Simulation summary

Crystal & Space group & Method & Remark & Energy of formation [eV/atom] \\
\hline
TiWO₅ & I4mm & vdW-DF-cx & - & -2.48 \\
MgZn₂PAs & P3m1 & PET-MAD-S 1.6 (machine-learned potential) & - & -0.45 \\
ThSbSe & P4/nmm & r²SCAN+SOC & - & -1.45 \\
Sn₄S₆SeTe & P3m1 & MACE-MPA-0 (machine-learned potential) & doubtful: it includes the strain energy of another functional's geometry & -0.07 \\
Al₃B₅N₈ & Pmm2 & r²SCAN+rVV10 & doubtful: it includes the strain energy of another functional's geometry & -1.05 \\
Y2GeSiO7 & Cm & r²SCAN & - & -3.17 \\
CoNi₄Si₁₀ & R3̄m & WC & doubtful: it includes the strain energy of another functional's geometry & -0.45 \\
Sc₇BN₈ & Cmmm & PBE & doubtful: it includes the strain energy of another functional's geometry & -1.45 \\